Simulation summary

When TiZr3HfN5 [I4mm] is calculated with r2SCAN+SOC, the energy of formation is -1.9 eV/atom. We ran PBEsol on a P atom occupying a Si lattice site (site 1 of 8) in GeSi8C [R3m] (1 in 32) and found that its density of states within about 0.4 eV of the Fermi level is 0.096 states/eV per atom. When CoFe2 [P-6m2] is calculated with HISS, the density of states within about 0.4 eV of the Fermi level is 0.515 states/eV per atom. We ran PET-MAD-S 1.6 (machine-learned potential) on Sn4Au3Ag3Sb4 [P-1] (remark: doubtful: a label or description may not fit the structure that was computed) and found that its energy of mixing from Au3Sn2Sb2 and Ag3Sn2Sb2 in the C2/m structure is 5.106 meV/atom.